Simulation summary

tetragonal WPtAu (I4mm, tetragonal) by r2SCAN+rVV10 → resistivity times mean free path, ρλ (along c) 13.46 10⁻¹⁶ Ω m²
tetragonal ZrNi2Si2 (I4/mmm, tetragonal), +1.5% uniaxial deformation along [001] by r2SCAN meta-GGA → resistivity times mean free path, ρλ (along c) 7.250 10⁻¹⁶ Ω m²